Calculated properties

Formula & System & Functional & Remark & gas-phase electronic contribution to the activation free energy at 25 °C [kJ/mol] & Implicit solvation contribution to the free energy barrier at 25 °C [kJ/mol] & ZPE part of the Gibbs barrier (25 °C) [kJ/mol] & ΔH‡_thermal (25 °C, excl. ZPE) [kJ/mol] & −TΔS contribution to ΔG‡ at 25 °C [kJ/mol] \\
\hline
scission of the Hf–O linkage in Hf(OH)$_{3}$–OY(OH)$_{2}$(H$_{2}$O) (cluster representing doped or mixed HfO$_{2}$) by H$_{2}$O$_{2}$ in water, with no O–O cleavage of the etchant & 3 further explicit waters, etchant at 1 mol/L, a path on which the metal first binds the new group & ωB97M-V/SMD//B3LYP-D4 & this method missed its lab check; the metal has fewer neighbors than in many solids, so may react far more easily than its film; the metal may hold too few waters; ωB97M-V's barriers on metals are below measured ones; forms with a further bridge, which can be much lower, were left out & 142.2 & -78.9 & -3.3 & -1.1 & 2.3 \\
HF$_{2}$⁻-induced splitting of SiF$_{3}$-NHSi(CH$_{3}$)$_{3}$ (SiCN model cluster) at its Si–N bond under aqueous conditions & 3 further explicit waters, etchant at 1 mol/L, associative path & ωB97M-V/SMD//B3LYP-D4 & this method missed its lab check; ωB97M-V's Si-N barriers are far below those from measured etch rates & 23.8 & 27.5 & -13.6 & 3.2 & -8.6 \\
Ge–Ge bond scission in the Ge model cluster Ge(OH)F$_{2}$–GeH$_{3}$ by F⁻(aq) & 3 further explicit waters, etchant at 1 mol/L, associative path & ωB97M-V/SMD//B3LYP-D4 & this method missed its lab check; B3LYP-D4 and ωB97M-V disagree, so the saddle may be misplaced; ωB97M-V's barriers for Ge and SiGe are far above those from measured etch rates & -25.3 & 91.1 & 8.3 & -6.8 & 72.2 \\
Si–O scission in Si(OH)F$_{2}$-OH by H$_{2}$F$_{3}$⁻(aq) & 3 further explicit waters, etchant at 1 mol/L, associative path & ωB97M-V/SMD//B3LYP-D4 & this method missed its lab check & -85.1 & 51.1 & 7.1 & -2.2 & 56.6 \\
aqueous-phase rupture of the Ge–H bond of GeH$_{3}$-H by the HF$_{2}$⁻ anion, with the NH$_{4}$⁺ cation & 3 further explicit waters, etchant at 1 mol/L, its parts already together, direct path with no adduct & ωB97M-V/SMD//B3LYP-D4 & this method missed its lab check; ωB97M-V's barriers for Ge and SiGe are far above those from measured etch rates & 77.9 & 9.3 & 0.1 & 0.6 & 39.6 \\
HF-assisted oxidation by H$_{2}$O$_{2}$ in water of the Ge-Si bond in a Ge(SiH$_{3}$)$_{2}$(OH)-SiH$_{3}$ cluster representing SiGe & 3 further explicit waters, etchant at 1 mol/L, its parts already together, multistep oxidation & ωB97M-V/SMD//B3LYP-D4 & this method missed its lab check; ωB97M-V's barriers for Ge and SiGe are far above those from measured etch rates & -8.9 & 27.6 & 3.7 & 4.3 & 44.7 \\
aqueous Si(SiH$_{3}$)$_{3}$-H + H2O reaction (Si-H cleavage, Si cluster model) & 4 further explicit waters, in pure water, associative path & ωB97M-V/SMD//B3LYP-D4 & this method missed its lab check & 112.3 & -27.8 & -9.7 & -3.1 & 56.1 \\
the aqueous cleavage of the Ge-Ge bond of Ge(OGeH3)3-GeH3 (a cluster model of germanium under its native oxide) by F⁻ & 3 further explicit waters, etchant at 1 mol/L, associative path & ωB97M-V/SMD//B3LYP-D4 & this method missed its lab check; rough, as its top isn't a saddle; ωB97M-V's barriers for Ge and SiGe are far above those from measured etch rates & -7.8 & 65.6 & 8.6 & -3.4 & 67.4 \\
the aqueous cleavage of the Al-N bond of Al(OH)F(H2O)-NHAl(OH)2(H2O) (a cluster model of AlN) by HF & 3 further explicit waters, etchant at 1 mol/L, a path on which the metal first binds the new group & ωB97M-V/SMD//B3LYP-D4 & this method missed its lab check; the metal has fewer neighbors than in many solids, so may react far more easily than its film; the metal may hold too few waters; ωB97M-V's barriers on metals are below measured ones; forms with a further bridge, which can be much lower, were left out & 41.3 & 23.8 & -8.1 & -1.1 & 1.6 \\
HF-induced Hf–O bond scission in Hf(OSiH$_{3}$)$_{2}$(OH)-OSiH$_{3}$ (a cluster representing hafnium silicate) in water & 3 further explicit waters, etchant at 1 mol/L, a path on which the metal first binds the new group & ωB97M-V/SMD//B3LYP-D4 & this method missed its lab check; the metal has fewer neighbors than in many solids, so may react far more easily than its film; the metal may hold too few waters; ωB97M-V's barriers on metals are below measured ones; forms with a further bridge, which can be much lower, were left out & 64.6 & -8.3 & -2.2 & -2.5 & 8.8 \\